First-principles data

(100) surface of HfF₄ with one extra HfF₄ unit, reaction Hf* + 4 F* + 3 HI(g) → HfFI3(g) + 3 HF(g) at the added Hf atom (originally bonded to 6 F), lateral cell area of 1.52 nm² | r2SCAN+rVV10 (remark: this method missed its lab check on which materials etch) | overall reaction energy per atom removed 3.09 eV
β-phase PbF₂(111), reaction Pb* + 2 F* + 2 SiBr4(g) → Pb vacancy + PbBr2(g) + 2 SiFBr3(g) at a top Pb atom (originally bonded to 7 F), lateral cell area of 1.35 nm² | rev-vdW-DF2//r2SCAN+rVV10 (remark: r2SCAN+rVV10 missed its lab check on which materials etch; may include a rearrangement of the surface; the vacancy's form may be peculiar to r2SCAN+rVV10) | overall reaction energy per atom removed 1.21 eV
SnO₂(110) (rutile, fluorinated, F coverage 9.3 nm⁻²), reaction Sn* + 4 F* + 4 H2(g) → Sn vacancy + SnH4(g) + 4 HF(g) at a top Sn atom (originally bonded to 5 O and 1 F), lateral cell area of 1.29 nm² | HSE06-D3(BJ)//r2SCAN+rVV10 (remark: r2SCAN+rVV10 missed its lab check on which materials etch; sensitive to the slab's thickness; the last uptake includes an O atom's return to its site) | overall reaction energy per atom removed 6.54 eV
a-ZrF₄, reaction Zr* + 4 F* + 2 SiH4(g) → Zr vacancy + ZrH2F2(g) + 2 SiH3F(g) at a top Zr atom (originally bonded to 6 F), lateral cell area of 1.39 nm² | RPBE//r2SCAN+rVV10 (remark: r2SCAN+rVV10 missed its lab check on which materials etch; one site of one small amorphous model) | overall reaction energy per atom removed 3.74 eV
NiO(s) (Fm-3m), etch reaction NiO(s) + 2 HCl(g) + 2 CO(g) → NiCl2(CO)2(g) + H2O(g) | HSE06-D3(BJ)//r2SCAN+rVV10 (remark: only r2SCAN+rVV10 has a lab check's verdict) | overall reaction energy per atom removed -0.51 eV
anatase TiO₂(101) after fluorination to 10.3 F nm⁻², reaction Ti* + 4 F* + 2 H(Me2amd)(g) → Ti vacancy + TiF2(Me2amd)2(g) + 2 HF(g) (Me2amd = N,N'-dimethylacetamidinate) at a top Ti atom (originally bonded to 4 O and 2 F), lateral cell area of 1.16 nm² | rev-vdW-DF2//r2SCAN+rVV10 (remark: r2SCAN+rVV10 missed its lab check on which materials etch) | overall reaction energy per atom removed 3.88 eV
SnF₄(001) facet, reaction Sn* + 4 F* + 2 NH3(g) → Sn vacancy + SnF2(NH2)2(g) + 2 HF(g) at a top Sn atom (originally bonded to 6 F), lateral cell area of 1.65 nm² | RPBE//r2SCAN+rVV10 (remark: r2SCAN+rVV10 missed its lab check on which materials etch) | overall reaction energy per atom removed 2.27 eV
Al₂O₃(s) (R-3c), etch reaction 1/2 Al2O3(s) + 3 HCl(g) + N2H4(g) → AlCl3(N2H4)(g) + 1.5 H2O(g) | RPBE//r2SCAN+rVV10 (remark: only r2SCAN+rVV10 has a lab check's verdict) | overall reaction energy per atom removed -0.88 eV
GaF₃(s) (R-3c), etch reaction GaF3(s) + CH3CN(g) → GaF3(CH3CN)(g) | ωB97M-V//r2SCAN+rVV10 (remark: only r2SCAN+rVV10 has a lab check's verdict) | overall reaction energy per atom removed 1.55 eV
CdF₂(s) (Fm-3m), etch reaction CdF2(s) + H(Me2amd)(g) → CdF(Me2amd)(g) + HF(g) (Me2amd = N,N'-dimethylacetamidinate) | r2SCAN+rVV10 | overall reaction energy per atom removed 3.16 eV
ZnF₂(110) facet, reaction Zn* + 2 F* + CH3CN(g) → Zn vacancy + ZnF2(CH3CN)(g) at a top Zn atom (originally bonded to 5 F), lateral cell area of 1.65 nm² | ωB97M-V//r2SCAN+rVV10 (remark: not checked against measurements) | overall reaction energy per atom removed 3.21 eV
SrF₂(111) facet, reaction Sr* + 2 F* + CF3COOH(g) → Sr vacancy + SrF(CF3COO)(g) + HF(g) at a top Sr atom (originally bonded to 7 F), lateral cell area of 1.29 nm² | ωB97M-V//r2SCAN+rVV10 (remark: r2SCAN+rVV10 missed its lab check on which materials etch) | overall reaction energy per atom removed 6.26 eV
(112̄0)-oriented α-AlF₃, reaction Al* + 3 F* + 2 Zn(C2H5)2(g) → Al vacancy + AlF(C2H5)2(g) + 2 ZnF(C2H5)(g) at a top Al atom (originally bonded to 5 F), lateral cell area of 1.39 nm² | RPBE//r2SCAN+rVV10 (remark: r2SCAN+rVV10 missed its lab check on which materials etch) | overall reaction energy per atom removed 3.47 eV
MgF2(110), reaction Mg* + 2 F* + 2 Hdmae(g) → Mg vacancy + Mg(dmae)2(g) + 2 HF(g) (dmae = 2-dimethylaminoethoxide) at a top Mg atom (originally bonded to 5 F), 1.58 nm² cell | ωB97M-V//r2SCAN+rVV10 (remark: r2SCAN+rVV10 missed its lab check on which materials etch) | overall reaction energy per atom removed 5.83 eV
fluorinated monoclinic HfO2(-111), with 18.3 F per nm², reaction Hf* + 4 F* + HCOOH(g) → Hf vacancy + HfF3(HCOO)(g) + HF(g) at a top Hf atom (originally bonded to 6 F; already out on the surface, 6.3 Å from its lattice site), in a rebuilt form of the surface, 1.31 nm² cell | ωB97M-V//r2SCAN+rVV10 (remark: r2SCAN+rVV10 missed its lab check on which materials etch; the surface has many rebuilt forms, and lower ones may exist; the surface is metastable, as it has a lower form) | overall reaction energy per atom removed 2.75 eV
MnCl₂(101̄4) facet, reaction Mn* + 2 Cl* + N2H4(g) → Mn vacancy + MnCl2(N2H4)(g) at a top Mn atom (originally bonded to 5 Cl), lateral cell area of 1.58 nm² | ωB97M-V//r2SCAN+rVV10 (remark: not checked against measurements) | overall reaction energy per atom removed 1.92 eV